First-principles data

CdGa2O4 in I-4 was studied in GGA-PBEsol, where its shear modulus (Hill average) equals 26.53 GPa, its Young's modulus (Hill average) equals 71.65 GPa, its elastic constant C11 equals 114.1 GPa, its elastic constant C12 equals 81.57 GPa and its elastic constant C13 equals 69.81 GPa.
Within GGA-PBEsol, ordered Cd0.5Zn0.5O in P3m1 ((0001) in-plane biaxial strain of -1.5%) is found to have a lattice constant a of 3.332 Å, a lattice constant c of 17.14 Å, a density of 6.344 g/cm³, a mean distance to the nearest neighbour of 2.026 Å, a shortest distance from Zn to its first shell of neighbours of 1.932 Å and a longest distance from Zn to its first shell of neighbours of 2.019 Å.
Within PET-OMAD-S (machine-learned potential), Cd5MgS5Se in P3m1 is found to have a volume of 24.9 Å³/atom.
Within GGA-PBEsol, Al2NP in P-4m2 is found to have an energy of formation of -0.76 eV/atom.
Ga6AlSb7 in Imm2 (at 3 GPa) was studied in r²SCAN, where its theoretical band gap equals 0.82 eV.
Within GGA-PBE, ordered Hg0.5Zn0.5Te in P-4m2 (-3% axial strain in the [001] direction) (remark: doubtful: the gap is so narrow that the bands may be crossed or inverted) is found to have a theoretical band gap of 0.11 eV.
Within PBE+D3, β-Ga2O3 in C2/m is found to have a theoretical band gap of 2.30 eV. Experiment gives Ga2O3 (C2/m) a band gap of 4.6 eV (β).
SnGe2Si3N8 in Pm was studied in PET-OMAD-S (machine-learned potential), where its energy of formation equals -0.57 eV/atom.